Mg4ZnIn5 (space group #123), (101) facet, 9.4 Å thin film by DFT-HSE06 => calculated bandgap energy 0.00 eV
TiGeN2O (space group #9), (010) facet, 9.0 Å thin film by AM05 (remark: doubtful: it includes the strain energy of another functional's geometry) => specific surface energy 1.36 J m-2
MoAs2 (space group C2/m), Ca substituting for Mo, 8.33% Ca by r2SCAN+SOC => electronic density of states near the Fermi level (within about 0.4 eV) 0.365 states/eV per atom
NbPt3 (space group #139) by BEEF-vdW => electronic density of states near the Fermi level (within about 0.4 eV) 0.567 states/eV per atom
HfTi4NbN6 (space group P4/mmm), Zr substituting for Ti (site 2 of 2), 1 in 16 by DFT-r2SCAN (remark: doubtful: it includes the strain energy of another functional's geometry) => substitution energy 0.20 eV
La2AuZnSi2 (space group #187) by DFT-r2SCAN => a-axis length 4.278 Å, unit cell dimension c 8.771 Å, density ρ 7.122 g/cm^3, average nearest-neighbour interatomic distance 2.739 Å, minimum atomic pair distance r_min 2.470 Å
MgPbSnSe3 (space group #156), (11-20) facet, 10.3 Å thin film by DFT-HSE06 => average nearest-neighbour interatomic distance 2.689 Å, distance between the top and bottom atomic planes of the slab 8.886 Å, minimum atomic pair distance r_min 2.524 Å
CrNi5 (space group P4/mmm) by MEAM (force field) => compression modulus 185 GPa
La2Pd4Ge3As (space group #99), neutral As_Ge defect (site 3 of 3), 30-atom cell, chemical potentials of the pure elements by DFT-r2SCAN => formation energy -0.22 eV
InGa4P4As (space group R3m), (11-20) surface, 5.9 Å film by DFT-HSE06 => ionization potential 5.73 eV
Au (space group #229), Re_Au defect, substitution level 1/32 by DFT-PBEsol => electronic density of states near the Fermi level (within about 0.4 eV) 0.354 states/eV per atom, electron spin polarization in an energy window around EF 6.12 %, total magnetic moment per cell 2.06 μB, maximum atom-resolved spin moment 1.677 μB
L12 Ni3Al, (311) facet, 5.3 Å thin film by DFT-PBEsol => specific surface energy 2.67 J m-2
CuAu2Te4 (space group #12), (110) facet, 7.9 Å thin film by BEEF-vdW => electronic density of states near the Fermi level (within about 0.2 eV) 0.390 states/eV per atom
Li2TlAsS4 (space group #121), (100) facet, 6.6 Å thin film by HSE12+SOC => calculated bandgap energy 3.29 eV
NpO2F2 (space group #166), 2D form, 3 layers thick by MS0 => ionization potential 7.78 eV
MgHgTe2 (space group I-42d), (110) surface, 13.7 Å film by DFT-HSE06 => ionization potential 5.83 eV
HgPb2Br4 (space group #12), (001) facet, 14.4 Å thin film by DFT-r2SCAN => average nearest-neighbour interatomic distance 2.978 Å, distance between the top and bottom atomic planes of the slab 13.64 Å, minimum atomic pair distance r_min 2.923 Å
FrGaSSe (space group #2), (110) facet, 10.6 Å thin film by DFT-HSE06 => electron affinity (EA) 2.16 eV
Sr7Bi3O2 (space group I4/mmm), neutral O vacancy, 24-atom cell, from the pure elements by DFT-PBEsol => formation energy 6.31 eV
BaReF6 (space group #166), (11-20) facet, 11.2 Å thin film by DFT-PBEsol => ionization potential 5.37 eV
Na2MnTeO6 (space group R3), Se substituting for O (3-fold site), 1 in 24 by r2SCAN+rVV10 => total magnetic moment per cell 12 μB, maximum atom-resolved spin moment 2.672 μB
Ru7Rh5 (space group #156) by OFR2 => electronic density of states near the Fermi level (within about 0.4 eV) 1.041 states/eV per atom
LaYSi2O7 (space group #5) by MACE-MPA-0 (machine-learned potential) => θD from elastic constants 458.6 K
PdAu2In (space group #119), (100) facet, 8.2 Å thin film by PET-OMAD-S (machine-learned potential) => specific surface energy 1.17 J m-2